compound  system  method  remark  result
Si(111), with one H on each top Si atom  etch step (*Si)3SiH + I(g) → (*Si)3Si• + HI(g) (I• taking H), 1.15 nm² cell  rev-vdW-DF2//r2SCAN+rVV10  not checked against measurements; without the halogen atom's spin-orbit coupling  adsorption energy before reaction (negative if bound) -0.59 eV; reaction energy (from the separated reactants to the separated products) 0.04 eV
α-cristobalite SiO2(101) with single silanols (one OH per surface Si) at 4.9 per nm²  reaction O-H* + SiMe3(NEt2) → O-SiMe3* + HNEt2 (first ligand exchange), slab model with a 1.63 nm² lateral cell  ωB97M-V//r2SCAN+rVV10  not checked against measurements  adsorption energy before reaction (negative if bound) -0.99 eV; reaction energy (from the separated reactants to the separated products) -1.05 eV; reaction energy (from the separated reactants to the adsorbed products, before desorption) -1.48 eV; desorption energy of the gaseous product 0.43 eV